Compound	Space group	Case	Method	Remark	Formation enthalpy [eV/atom]
ordered Cs0.5Li0.5Te0.5Se0.5	No. 156	-	HSE06	-	-0.86
Mn2FeGa3	No. 123	-	PBEsol	-	-0.14
Al4SnSb2Se	No. 121	-	r2SCAN	-	-0.27
Au7Cu2In2	No. 12	-	PBEsol	-	-0.02
thallium hexafluoroantimonate (TlSbF6)	No. 148	-	SevenNet-l3i5 (machine-learned potential)	-	-2.35
CsNaZnS2	No. 15	-	vdW-DF2	doubtful: it includes the strain energy of another functional's geometry	-1.41
TaW6Ti	P4/mmm	-	rev-vdW-DF2	-	-0.08
LaCoH6	No. 166	-	BLYP	-	-0.37
Zr3GaN	Cmcm	-	r2SCAN	-	-1.21
In2B3P2Sb3	No. 160	-	PET-MAD-S 1.6 (machine-learned potential)	-	0.24
NaPbTiBiO6	No. 216	-	MACE-MPA-0 (machine-learned potential)	-	-1.78
Rh3Ni3Ag2Al8	P4/mmm	-	r2SCAN	-	-0.63
WNi2Si3	No. 160	-	r2SCAN	-	-0.15
K2PdZn2Cl8	No. 12	-	PBEsol	-	-1.27
CaPtSi3	No. 65	-	r2SCAN	-	-0.63
Y6IrSe12	No. 148	-	r2SCAN	-	-1.62
Ag6Pd	No. 148	-	MACE-MPA-0 (machine-learned potential)	-	-0.03
ordered Ba0.25Sr0.5Ca0.25Hf0.5Ti0.5O3	No. 160	-	r2SCAN+rVV10	doubtful: it includes the strain energy of another functional's geometry	-3.64
ZnRhF6	No. 147	-	SevenNet-0 (machine-learned potential)	-	-1.65
Ba3Mg3In2Ga	No. 189	-	LDA	-	-0.36
PtNiCu3Al5	No. 8	-	LAK	doubtful: it includes the strain energy of another functional's geometry	-0.44
LiAgWO4	No. 82	-	RPA@r2SCAN	doubtful: it includes the strain energy of another functional's geometry	-1.78
Ca2Al2Te5	No. 164	-	rev-vdW-DF2	-	-0.94
HfPtO4	No. 65	input structure: Cmmm, No. 65	rev-vdW-DF2	-	-2.17
VMo3Se6Te2	No. 156	-	HSE06+D3(BJ)	doubtful: it includes the strain energy of another functional's geometry	-0.64
Cd2Zr3O8	No. 12	-	r2SCAN	-	-2.91
CsAgAu2Se2	No. 12	-	PBEsol	-	-0.41
ordered Ga0.75Al0.25Te0.25Se0.75	No. 156	-	r2SCAN+D3(BJ)	-	-0.61
RuAu7	I4/mmm	-	PBEsol	-	0.22
La2ScInN	No. 123	-	PBEsol	-	-0.96
BaSrLiRuO6	No. 216	-	LDA	-	-2.27
In3Al4As4Bi3	No. 160	-	BEEF-vdW	doubtful: it includes the strain energy of another functional's geometry	-0.10